Calculated properties

1. Ru1 Y2 (space group No. 140): DFT-PBE ΔE_f -0.31 eV per atom
2. Li1 Os1 (space group No. 187): DFT-PBE ΔE_f 0.17 eV per atom
3. TmGaO3 (space group P63cm): DFT (r2SCAN) ΔE_f -3.08 eV per atom
4. Ba5 Cu1 Ni1 Pd3 (space group No. 186): DFT (r2SCAN) ΔE_f -0.34 eV per atom
5. descloizite (PbZnVO4(OH)): DFT (r2SCAN) ΔE_f -1.92 eV per atom
6. Bi1 Cl3 (space group No. 2): HSE06+D3 ΔE_f -1.09 eV per atom [measured: Bi1 Cl3 (phase not stated): formation enthalpy = -379.1 kJ/mol, or -0.9823 eV/atom (298 K)]
7. Se1 Si1 Ti1 (space group No. 62): r2SCAN+rVV10 ΔE_f -0.78 eV per atom
8. Ir3 Mg1 (space group No. 44): DFT (r2SCAN) ΔE_f -0.28 eV per atom
9. Bi1 La1 Ni1 (space group No. 194): DFT-PBE ΔE_f -0.62 eV per atom
10. MgW2S7 (space group C2): r2SCAN+rVV10 ΔE_f -0.61 eV per atom
11. Ba4 Cd2 H2 Pd11 (space group No. 166): DFT (r2SCAN) ΔE_f -0.51 eV per atom
12. Cs2 F6 Hf1 (space group No. 164): DFT (r2SCAN) ΔE_f -3.72 eV per atom
13. As2 Th1 (space group No. 62): r2SCAN+rVV10 ΔE_f -1.24 eV per atom
14. NaVO3·H2O (space group Pna21): DFT (r2SCAN) ΔE_f -1.92 eV per atom
15. La1 Ru3 Si2 (space group No. 191): DFT (r2SCAN) ΔE_f -0.69 eV per atom
16. F6 Sn1 Th1 (space group No. 4): DFT (r2SCAN) ΔE_f -3.66 eV per atom
17. Ba1 Bi2 (space group No. 63): r2SCAN+rVV10 ΔE_f -0.79 eV per atom
18. ordered CsSe0.5S0.5 (space group No. 44): r2SCAN+rVV10 ΔE_f -1.13 eV per atom
19. Se1 Si1 Ta1 (space group No. 129): DFT (r2SCAN) ΔE_f -0.63 eV per atom
20. Hg1 Zr3 (space group No. 221): DFT (r2SCAN) ΔE_f -0.16 eV per atom
21. Pb1 Rh1 Y1 (space group No. 189): DFT-PBE ΔE_f -0.65 eV per atom
22. ZrTaTe4 (space group Cm): r2SCAN+rVV10 ΔE_f -0.65 eV per atom
23. B2 C2 Li1 Na1 (space group No. 164): DFT (r2SCAN) ΔE_f -0.28 eV per atom
24. defect chalcopyrite HgAl2S4: DFT (r2SCAN) ΔE_f -0.99 eV per atom